In1 O12 Pu3 Tl2 (C2) was studied in r2SCAN, where its net spin moment (with spin-orbit coupling) equals 2.79 μB per formula unit.